Simulation summary

Crystal & System & Theory & Remark & E$_{sol}$ (NH$_3$ in, H$_2$O out) [eV per N] \\
\hline
a free-standing (101) film of 6 cation layers cut from tetragonal (P42/nmc) ZrO2 & indexed on a 3.6 × 3.6 × 5.2 Å cell, with 2 H2O taken up on each face, doped with 2 N for O and 1 O vacancy per 45 Å² cell, dopants in the second cation layer & r2SCAN+rVV10 & not checked against measurements; includes a lasting rearrangement of the host & 2.645 \\